Simulation summary

LuCo2Ga2 (I4/mmm) | hybrid DFT (HSE06) | calculated band gap: 0.00 eV
NaBe2Zn2P3 (R3m), R3m-type order, 67% pairs of dissimilar atoms | PET-OMat-S+D3(BJ) (machine-learned potential) | cell volume per atom: 15.9 Å³ per atom
ZrSi5Ge6 (C222) | PET-OMat-S (machine-learned potential) | enthalpy of formation: 0.17 eV per atom
BaZn2Si2O7 (Cmcm) | DFT-PBEsol | direction-averaged hole mass mh (harmonic mean): 2.515 m_e | median ħω of optical transitions: 10.80 eV